formula; symmetry; functional; result
Zr2PtAg; P4/mmm; PET-OMat-S (machine-learned potential); "elastic constant C44 27.43 GPa; ν_VRH 0.439"
PtFeCo3Ni3; P4mm; MACE-MPA-0 (machine-learned potential); "elastic constant C44 130.8 GPa; ν_VRH 0.291; polycrystalline longitudinal elastic wave velocity v_l 5.584 km s⁻¹; aggregate shear-wave velocity V_S 3.030 km s⁻¹; θ_D^el 442.3 K"